First-principles data

[r2SCAN] monoclinic NiAu5In4 in C2/m, (110) surface, film thickness 11.8 Å: workfunction = 4.32 eV
[r2SCAN] orthorhombic VW2Si6 in C222, (001) surface, film thickness 19.3 Å: workfunction = 4.30 eV